Calculated properties

Crystal, Case, Method, Remark, Result
bare Mo(110) slab, "reaction SiMe3(NMe2) → SiMe3* + NMe2* (SiMe3(NMe2) = (dimethylamino)trimethylsilane), 1.12 nm² cell", r2SCAN+rVV10, not checked against measurements, "reaction energy to the adsorbed products, relative to the separated reactants -2.42 eV"
fluorinated (-111) surface of monoclinic HfO2 with 18.3 F atoms per nm², "etch step *HfF5 + *O + HF(g) + HF(g) → *HfF5-F + *O-H + HF(g) (HF splitting its H-F bond over HfF5 and O, with a second HF as the proton's relay), 1.31 nm² cell", HSE06-D3(BJ)//r2SCAN+rVV10, "not checked against measurements; other bonds change too; the product isn't quite the equation's; the surface is metastable, as it has a lower form", "ΔE (separated reactants → separated products) 0.27 eV; reaction energy before product desorption, relative to the separated reactants -0.14 eV; product desorption energy 0.41 eV"
elementary step Al(CH3)Cl2* + * → AlCl2* + CH3* on Rh(111), -, rev-vdW-DF2, this method puts whole depositions too far uphill, reaction energy at infinite separation of the adsorbed species -0.13 eV
bare Ru(0001) slab, "reaction OctPO3H2 → C8H18O3P* + H* (by O-H scission; OctPO3H2 = octylphosphonic acid), 1.57 nm² cell", r2SCAN+rVV10, not checked against measurements, "reaction energy to the adsorbed products, relative to the separated reactants -3.31 eV"
α-cristobalite SiO2(101) with 4.9 single silanols per nm², "reaction O-Hf(NEtMe)3* + OH → O-Hf(NEtMe)2(NMeCHMe)* + H2O (hydrogen abstraction by a radical; following O-H* + Hf(NEtMe)4 → O-Hf(NEtMe)3* + HNEtMe; the grafted Hf is bonded to one O and one OH of the surface), 1.63 nm² cell", HSE06-D3(BJ)//r2SCAN+rVV10, not checked against measurements, energy of the separated products relative to the separated reactants -1.27 eV
*Mo(NH3)Br2 → *MoBr2 + *NH3 on β-Mo2N(001) (Mo/N-terminated), -, r2SCAN+rVV10//rev-vdW-DF2, this method puts whole depositions too far uphill; the program warned about an electronic state, reaction energy at infinite separation of the adsorbed species 0.07 eV
surface reaction CH3C(C)O_ads → CH3CO_ads + C_ads over Ir(111), -, optB88-vdW//rev-vdW-DF2, not checked against measurements, reaction energy at infinite separation of the adsorbed species -0.11 eV
elementary step CNH2* → CNH* + H* on the N-terminated (10-11) surface of ε-phase TaN, -, r2SCAN+rVV10//rev-vdW-DF2, not checked against measurements, reaction energy at infinite separation of the adsorbed species -0.90 eV
Si(100)-(2×1) with H-Si-Si-H surface dimers (one H per dimer atom), "reaction Si-H* + PH2(tBu) → Si-PH(tBu)* + H2 (PH2(tBu) = (tert-butyl)phosphine), 1.18 nm² cell", HSE06-D3(BJ)//r2SCAN+rVV10, not checked against measurements; the gaseous product is hardly bound there, "reaction energy to the adsorbed products, relative to the separated reactants -0.22 eV"
TiI3* → TiI2* + I* on the Al-terminated Al3Ti(110) surface, -, r2SCAN+rVV10//rev-vdW-DF2, this method puts whole depositions too far uphill, reaction energy at infinite separation of the adsorbed species 0.10 eV
bare W(110) slab, "reaction Mo(NMe2)4 → C8H23MoN4* + H* (by C-H scission; Mo(NMe2)4 = tetrakis(dimethylamido)molybdenum) at a full inhibitor layer of acetic acid (bound by AcOH → C2H3O2* + ½ H2; 7.4 per nm²), less one molecule per cell,, 1.48 nm² cell", r2SCAN+rVV10, "not checked against measurements; a product has no bond to the surface, and might desorb; the inhibitors move aside, over an unknown barrier", "reaction energy to the adsorbed products, relative to the separated reactants 0.32 eV"
bare TiN(100), "reaction [Cl]* + Ru(EtCp)2 → EtCp* + [Cl]Ru(EtCp) (Ru(EtCp)2 = bis(ethylcyclopentadienyl)ruthenium) at a full inhibitor layer of chlorotrimethylsilane (bound by SiMe3Cl → SiC3H9* + Cl*; 2.2 per nm²), 1.78 nm² cell", r2SCAN+rVV10, not checked against measurements; the reference layer relaxed to a lower form, reaction energy between isolated reactants and isolated products 3.89 eV
reaction Ti(N(CH3)2)* → Ti* + N(CH3)2* on Si/Ti-terminated C54-TiSi2(131) (axes a < b < c), -, rev-vdW-DF2, this method puts whole depositions too far uphill, reaction energy at infinite separation of the adsorbed species 0.65 eV
amorphous Al2O3 film surface with an areal OH density of 7.2/nm², "reaction O-H* + MoCl5 → O-MoCl4* + HCl at a full inhibitor layer of ethanethiol (bound by EtSH + OH* → C2H5S* + H2O; 4.5 per nm²), 1.11 nm² cell", r2SCAN+rVV10, not checked against measurements; one patch of a glass that a learned potential made; the slab has a lower form, "reaction energy to the adsorbed products, relative to the separated reactants -0.71 eV; reaction energy between isolated reactants and isolated products -0.43 eV"